Simulation summary

formula  system  theory  remark  result
gas-phase abstraction Ru(dmbd)(CO)3 + NH2 → Ru(CH3C(CH2)C(CH2)CH2)(CO)3 + NH3  dmbd: 2,3-dimethylbutadiene  PW6B95-D3(BJ)//ωB97X-D3(BJ)  the same calculation in ωB97M-V missed its lab check on activation energies  activation enthalpy at 298 K (from separated reactants, doublet path) 16.7 kJ/mol
amorphous mixed oxide of indium, gallium and zinc in the atomic proportions 1:3:2  Zn atom (bonded to 4 O at 1.97 to 2.11 Å), pristine, quenched model 4  LAK on r2SCAN geometries  such values missed their lab check; a learned potential made the glass; the sign means little, as η is near 1  quadrupole coupling C_Q of ⁶⁷Zn 15.0 MHz